Simulation summary

- triclinic MgBeCd2Te4 [P1, No. 1], P_Te (site 1 of 4), 1 of 16 replaced: mBEEF (remark: doubtful: it includes the strain energy of another functional's geometry) ΔE_sub 1.73 eV